According to r2SCAN, Ba2BiTaO6 (R-3) (no spin) has a formation energy from the elements of -2.8 eV per atom. According to a device simulation on DFT inputs, triclinic ordered GeSe0.75S0.25 (P-1, no. 2) (light: sun, lifetime: 1, gap: HSE06, bands: semilocal, electron mobility: 140, shift: 0.24) (remark: with an input set by hand) has an electron mobility μ_n in the solar cell of 140.0 cm²/(V s).